Compound; Symmetry; Functional; Result
tetragonal AlIrCaSi2; I-4m2; r2SCAN; calculated band gap 0.00 eV
orthorhombic PuNaO3; Pnma; r2SCAN; "m_h* along c 1.8 m₀; hole effective mass along the a axis 2.4 m₀; m_h* (∥ b) 4.9 m₀"
orthorhombic ordered In2.5Ga0.5Bi; Pbam; r2SCAN+rVV10; "Im ε_inter at ħω = 3 eV 8.9; Im ε_inter at ħω = 5 eV 1.7"
Sc5Al2Sn; I4/mcm; r2SCAN; "nearest-neighbour bond length d(Sc–Al) 2.87 Å; nearest-neighbour bond length d(Sc–Sn) 3.03 Å"
MgMn4S8; R-3m; r2SCAN; "mean Bader atomic volume of magnesium 5.7 Å³; mean Bader atomic volume of manganese 9.4 Å³; mean Bader atomic volume of sulfur 25.9 Å³"
tetragonal SnCrRh2; I4/mmm; r2SCAN; heat of formation -0.41 eV atom⁻¹
rhombohedral C21H30AuF6Sb; R3; r2SCAN+rVV10; bulk modulus B_0 14 GPa
triclinic FeSrN2; P-1; r2SCAN shifted to the HSE06 gap; "long-wavelength refractive index 3.48; optical dielectric constant 12.1; n(589 nm) 3.01; birefringence Δn at long wavelengths 0.925; Δn at 589 nm 1.064; direct-transition absorption onset at α = 1 × 10⁴ cm⁻¹ 1.10 eV"